GaN(10-10) with OH singly capping each uppermost Ga and H singly capping each uppermost N, 4.1 OH per nm² of which are substituted by Cl, 0.99 nm² cell
functional: r2SCAN+rVV10
remark: from a provisional projection
mean ICOHP of the intact Ga–N back bonds before modification, for surface Ga bonded to 1 Cl of the added atoms: -5.52 eV
⟨ICOHP⟩ of intact Ga–N backbonds, after modification, surface Ga with 1 added Cl: -5.51 eV

initially bare ZrN(100), after adsorbing 1.2 Cl per nm², 0.84 nm² cell
functional: r2SCAN+rVV10
remark: from a provisional projection
mean ICOHP of the intact Zr–N back bonds before modification, for surface Zr bonded to 1 Cl of the added atoms: -3.68 eV
⟨ICOHP⟩ of intact Zr–N backbonds, after modification, surface Zr with 1 added Cl: -3.34 eV

NbN(100), initially unterminated, after 7.7 N/nm² were exchanged for 3 F each, 0.78 nm² cell
functional: r2SCAN+rVV10
remark: a rebuilt layer, which a real surface needn't reach; from a provisional projection; r2SCAN+rVV10's magnetism here may be an artefact; the slab may be too thin
mean pre-modification ICOHP of the unbroken back bonds to N for a lifted surface Nb atom that binds 2 added F: -2.99 eV
mean post-modification ICOHP of the unbroken back bonds to nitrogen for a lifted surface niobium atom bonded to 2 of the added fluorine atoms: -3.63 eV

β-Si3N4(10-10) with 4.5 NH2 and 4.5 NH per nm², after adsorbing 3.0 HCl per nm², 1.32 nm² cell
functional: r2SCAN+rVV10
remark: from a provisional projection
mean ICOHP of the intact Si–N back bonds before modification, for surface Si bonded to 1 Cl of the added atoms: -8.15 eV
⟨ICOHP⟩ of intact Si–N backbonds, after modification, surface Si with 1 added Cl: -8.23 eV